Crystal, System, Method, Remark, "Ga 1s binding energy shift without final-state effects, relative to the Ga average in the defect-free film [eV]", Initial-state gallium 1s core-electron binding energy minus that of the same atom without the defect [eV]
a-InGaZnO4 (cooling rate 270 K/ps), "Ga atom (bonded to 5 O; 2.69 Å from the defect) at an O vacancy (charge +2; the missing O was bonded to 1 Ga and 2 Zn; nearest metals Zn at 2.2 Å, Zn at 2.4 Å, Ga at 2.5 Å, Ga at 2.7 Å and Ga at 2.7 Å)", r2SCAN, "not checked against measurements; a learned potential made the glass; includes a lasting rearrangement of the glass; without the cell's charged background, about 0.2 eV higher per unit of positive charge; with the core hole its sign may differ", -0.19, 0.28